Simulation summary

tetragonal cesium rubidium tantalum telluride (Cs₂RbTaTe₄) in I-42m, tetragonal
functional: r2SCAN+rVV10
mean Bader basin volume (Cs): 41.1 Å³
mean Bader basin volume (Rb): 31.9 Å³
mean Bader basin volume (Ta): 19.2 Å³
mean Bader basin volume (Te): 56.7 Å³

triclinic C₄₆H₂₆Cl₆ in P-1, triclinic
functional: r2SCAN+rVV10
mean Bader basin volume (C): 10.3 Å³
mean Bader basin volume (H): 6.8 Å³
mean Bader basin volume (Cl): 30.3 Å³

monoclinic GaH₆B in C2/c, monoclinic
functional: r2SCAN+rVV10
mean Bader basin volume (Ga): 14.2 Å³
mean Bader basin volume (B): 3.6 Å³
mean Bader basin volume (H): 10.0 Å³

RbYZnS3 in Cmcm
functional: r2SCAN+rVV10
mean Bader basin volume (Rb): 27.4 Å³
mean Bader basin volume (Y): 14.1 Å³
mean Bader basin volume (Zn): 12.9 Å³
mean Bader basin volume (S): 32.3 Å³

Ca3Pd4P4 in Pmmm
functional: r2SCAN
mean Bader basin volume (Ca): 13.1 Å³
mean Bader basin volume (Pd): 20.1 Å³
mean Bader basin volume (P): 20.3 Å³

monoclinic palladium copper arsenide (PdCuAs₆) in C2/m, monoclinic
functional: r2SCAN
mean Bader basin volume (Pd): 18.1 Å³
mean Bader basin volume (Cu): 13.0 Å³
mean Bader basin volume (As): 21.3 Å³

monoclinic Pm₂CN₂S₂ in C2/m, monoclinic
functional: r2SCAN
mean Bader basin volume (Pm): 17.9 Å³
mean Bader basin volume (C): 5.5 Å³
mean Bader basin volume (N): 15.5 Å³
mean Bader basin volume (S): 29.6 Å³

orthorhombic indium oxide (In₂O₃) in Pnma, orthorhombic
functional: r2SCAN
mean Bader basin volume (In): 11.6 Å³
mean Bader basin volume (O): 12.0 Å³